Calculated properties

gallium(III) phosphide, neutral P vacancy, Ga-rich limit, 32-atom supercell by PBEsol+D3 (remark: doubtful: it includes the strain energy of another functional's geometry) → formation energy E$_f$ 2.76 eV